Compound	Symmetry	Method	Volume [Å³/atom]
K4AuCl3	Pm-3m	MACE-MPA-0 (machine-learned potential)	34.4